Computed values

formula, symmetry, functional, remark, photon energy at which the absorption coefficient reaches 1 μm⁻¹ [eV]
MgIn₂Te₄, I4̄, "r2SCAN+rVV10 with independent particles and r2SCAN+rVV10's gap, where absorption reaches 1 per μm", -, 1.75
K₂SrP₆, P6/mmm, "r2SCAN+rVV10 with independent particles and HSE06's gap, where absorption reaches 1 per μm", "by direct transitions alone, 1.16 eV above the indirect gap", 2.44